Calculated properties

crystal & space group & system & method & m_Cr, lowest-energy state [μ_B] \\
\hline
cubic Al3 Sc1 & Pm-3m & Cr diffusion via vacancies, Al-site substitutional–vacancy pair, vacancy also on the Al site & RPBE on r2SCAN geometries & 3.19 \\